compound, symmetry, system, theory, remark, ionization energy [eV], experiment
InSbSe2Te, -, 2D sheet, DFT (PBEsol), doubtful, 5.02, -
(0 1 0)-oriented CSi surface, "Cm, monoclinic", 5.8-Å-thick slab, RPBE, -, 4.60, "CSi (cubic, F-43m): ionisation energy 7 eV (photoemission threshold)"
(10-10)-oriented InN surface, -, 12.3-Å-thick slab, DFT (PBE), -, 4.98, -
(1 0 0)-oriented As2In5P3 surface, "I-4m2, tetragonal", 6.4-Å-thick slab, DFT (PBE), -, 5.01, -
MgSn2GeO4, Pm, "sheet, 2 layers", r2SCAN+rVV10, doubtful, 4.27, -
HgZnSe2, P3m1, "(11-20) surface, 6.2 Å film", DFT (PBEsol), -, 5.71, -
wurtzite AlN, P63mc, "(10-10) surface, 10.8 Å film", r2SCAN+D3(BJ), -, 5.81, "AlN (P63mc): ionisation energy 9.5 eV (air-exposed epitaxial film, unchanged after sputter and anneal, synchrotron ARUPS)"
NbWReS6, Cm, "sheet, 2 layers", PBE+D3(BJ), doubtful, 5.26, -
(11-20)-oriented CGeSi2 surface, "P3m1, trigonal", 6.9-Å-thick slab, r2SCAN meta-GGA, -, 4.81, -
(11-20)-oriented lonsdaleite Si surface, -, 7.7 Å film with H-terminated surfaces, DFT (PBE), -, 4.93, -
Bi2Te3, -, sheet, PBE0@PBE, -, 6.10, -
SnGeO4, Cmmm, "(010) surface, 9.8 Å film", r2SCAN meta-GGA, -, 7.48, -
(1 0 0)-oriented HgMg4Te5 surface, "I-4, tetragonal", 15.3-Å-thick slab, RPBE, -, 5.38, -
(11-20)-oriented Al2Ga3NP4 surface, "R3m, rhombohedral", 3.7-Å-thick slab, DFT (PBEsol), -, 5.91, -
CuPt-ordered In2AsSb, R3m, "(11-20) surface, 4.5 Å film", DFT (PBEsol), -, 4.96, -
In2SSe, "R3m, rhombohedral", "2D sheet, layer count 4", r2SCAN+rVV10, doubtful, 6.12, -